intermetallic PdInSn (F-43m) by HSE06 => lowest optical phonon at the zone centre (negative if imaginary) 124.8 cm⁻¹
ordered Zn2Se0.5S0.5Po (I-4), +3% [110] uniaxial strain by PET-MAD-S 1.6 (machine-learned potential) => lowest optical phonon at the zone centre (negative if imaginary) 53.50 cm⁻¹
hafnium oxide (HfO2) (P4_2/nmc), +2.4% equibiaxial strain in (100), other strain components zero by r2SCAN => lowest optical phonon at the zone centre (negative if imaginary) -85.39 cm⁻¹, mean electronic relative permittivity 4.680, long-wavelength refractive index (mean over directions) 2.163; vs measured: unstrained HfO2 (phase not stated): electronic permittivity = 4 (from refractive index squared), refractive index = 1.95 (infrared)
Mg3La3AlGa2Si3 (C2) by PBEsol => lowest optical phonon at the zone centre (negative if imaginary) 73.75 cm⁻¹